1. Pb2RuBiO6(001) surface (space group P21/c), 16.6 Å film: r²SCAN (remark: not the ground state) magnetic moment 0.30 μB/atom
2. Ag2Cu3F8 (space group C2/m): PBEsol magnetic moment 0.23 μB/atom
3. ZrTi2Co6P6 (space group Fmmm): optPBE-vdW magnetic moment 0.20 μB/atom
4. CoCu2(001) surface (space group P2/m), 18.5 Å film: r²SCAN magnetic moment 0.62 μB/atom
5. CrCo4 (space group I4/m), (110) surface, 3.9 Å film: r²SCAN magnetic moment 2.02 μB/atom
6. EuI2 (space group Pbca), (001) surface, 8.1 Å film: PBEsol magnetic moment 2.33 μB/atom
7. LaVNiP2 (space group I-4m2): r²SCAN magnetic moment 0.40 μB/atom
8. NbFeSe2 (space group P21/c), free-standing 2D crystal, 1 layer: HSE06+D3(BJ) magnetic moment 0.49 μB/atom
9. La2Fe3 (space group P-3m1): PBEsol magnetic moment 0.76 μB/atom
10. Sr2RhCuO6, (100) film, about 10 Å thick, with N for the outermost O: HISS magnetic moment 0.30 μB/atom
11. Ti3AlGa (space group Cm): r²SCAN magnetic moment 0.25 μB/atom
12. Ru2CoNi (space group R-3m): r²SCAN (remark: doubtful) magnetic moment 0.35 μB/atom
13. α-TiCl3 (space group R-3), sheet, 1 layer: r²SCAN+D3(BJ) magnetic moment 0.25 μB/atom
14. Na2Cu2CrTe4 (space group C2/m): r²SCAN magnetic moment 0.30 μB/atom
15. PdNiF2 (space group R-3m), (11-20) surface, 7.1 Å film: r²SCAN magnetic moment 0.28 μB/atom
16. Co3Ga (space group Pm-3m): PBEsol magnetic moment 0.98 μB/atom